Calculated properties

| Crystal | Case | Functional | Remark | Result |
|---|---|---|---|---|
| interstitial H in non-crystalline In-Mg oxide of metal ratio In:Mg = 5:1 | average of all samples | HSE06 (relaxed in HSE06) + transition-state theory with r2SCAN prefactors | a learned potential made the glass; the activation energy is too high, to judge by measurements on In-Ga-Zn oxides | activation energy of the defect's diffusivity (charge +1, 100 to 400 °C) 1.22 eV |
| interstitial H in non-crystalline In-Sn oxide of metal ratio In:Sn = 5:1 | model 6 (155 atoms/cell) | r2SCAN + transition-state theory | a learned potential made the glass; the activation energy is too high, to judge by measurements on In-Ga-Zn oxides | activation energy of the defect's diffusivity (charge +1, 100 to 400 °C) 1.13 eV; log10 of the diffusivity's Arrhenius prefactor in cm²/s (charge +1, 100 to 400 °C) -1.1 |
| interstitial H in amorphous In-Al-Zn oxide (In:Al:Zn = 3:1:2) | 154-atom sample no. 5 | HISS + transition-state theory with r2SCAN prefactors | a learned potential made the glass; the activation energy is too high, to judge by measurements on In-Ga-Zn oxides | activation energy of the defect's diffusivity (charge +1, 100 to 400 °C) 1.23 eV; log10 of the diffusivity's Arrhenius prefactor in cm²/s (charge +1, 100 to 400 °C) -1.4 |
| H_i in a-In-Sn-Zn-O (In:Sn:Zn = 1:1:1) | model 6 (150 atoms/cell) | HISS + transition-state theory with r2SCAN prefactors | a learned potential made the glass; the activation energy is too high, to judge by measurements on In-Ga-Zn oxides | activation energy of the defect's diffusivity (charge +1, 100 to 400 °C) 1.56 eV; log10 of the diffusivity's Arrhenius prefactor in cm²/s (charge +1, 100 to 400 °C) -1.1 |